Simulation summary

GGA-PBEsol gives the band of the Ru-C stretch of CH bonded to two C and Ru (one mode per cell) at the reacting site before the step O-Ru(C5H5)* + H2O + H2O → O-Ru(OH)* + CpH + H2O (earlier: RuCp2 binds at O-H and loses Cp as CpH) on hydroxylated (101) face of α-cristobalite SiO2 with 4.9 OH nm⁻² present as single silanols (A_cell = 1.6 nm²) (remark: not checked against measurements; less sure, as it couples to atoms that were held) a per-cell infrared absorption intensity for light polarized normal to the surface of 0.1 km/mol.